Computed values

Sc-Pt-Sn compound ScPtSn [P6<sub>3</sub>mc] by WC (remark: doubtful: it includes the strain energy of another functional's geometry) → energy of formation -0.99 eV per atom
Mg2Ge4Te2SSe3 [Cm] by PBEsol → energy of formation -0.47 eV per atom
gold bismuth selenide Au<sub>3</sub>BiSe<sub>4</sub> [C2/m] by PBEsol → energy of formation -0.09 eV per atom
Sr2H3F [Pn-3m] by r2SCAN → energy of formation -1.54 eV per atom